an intermediate in the gas-phase exchange of ligands between SnCl2 and Al(C2H5)3 to give Sn(C2H5)Cl and Al(C2H5)2Cl (singlet, with both the old and the new bonds) was studied in ωB97X-D3(BJ), where its Sn-Cl distance (bond that the reaction breaks) equals 2.58 Å, its Sn-Cl Mayer bond order (bond that the reaction breaks) equals 0.52, its Al-C distance (bond that the reaction breaks) equals 2.18 Å, its Al-C Mayer bond order (bond that the reaction breaks) equals 0.52, its Sn-C distance (bond that the reaction forms) equals 2.39 Å and its Sn-C Mayer bond order (bond that the reaction forms) equals 0.54.
the pre-reactive complex for gas-phase ligand exchange between Sn(CH3)Cl and Al(CH3)3 to form Sn(CH3)2 and Al(CH3)2Cl (singlet) was studied in ωB97X-D3(BJ), where its Sn-Cl distance (bond that the reaction breaks) equals 2.36 Å, its Sn-Cl Mayer bond order (bond that the reaction breaks) equals 0.94, its Al-C distance (bond that the reaction breaks) equals 2.04 Å, its Al-C Mayer bond order (bond that the reaction breaks) equals 0.81, its Sn-C distance (bond that the reaction forms) equals 2.75 Å and its Sn-C Mayer bond order (bond that the reaction forms) equals 0.29.
the gas-phase ligand-exchange TS for SnHCl3 + BH3 → SnH2Cl2 + BH2Cl (singlet path) was studied in ωB97X-D3(BJ), where its Sn-Cl distance (breaking bond) equals 2.51 Å, its Sn-Cl Mayer bond order (breaking bond) equals 0.53, its B-H distance (breaking bond) equals 1.27 Å, its B-H Mayer bond order (breaking bond) equals 0.62, its Sn-H distance (forming bond) equals 1.96 Å and its Sn-H Mayer bond order (forming bond) equals 0.33.